Simulation summary

TiSSe (space group P6₃mc) was studied in PBE+D3(BJ), where its average volume per atom equals 19.7 A^3/atom.

WGeSi (space group I4mm) was studied in DFT-LDA, where its DOS within ~0.2 eV of EF equals 0.178 states/eV per atom and its mean magnitude of the group velocity on the Fermi surface equals 4.757 10⁵ m/s.

V₂MnFe (space group P4/mmm) was studied in DFT-LDA, where its total magnetic moment per atom equals 0.11 μB per atom.

A neutral vacant Cu site (VCu) in copper thiogallate (CuGaS₂) (space group R3̄m) (28-atom simulation cell, with respect to the elemental phases) was studied in GGA-PBEsol, where its defect formation enthalpy ΔHf equals 0.07 eV.